DFT results

ordered Ba0.5Ca0.5ZnGa (P-3m1) by HSE -> lowest optical phonon frequency at Γ (imaginary shown as negative) 59.00 cm⁻¹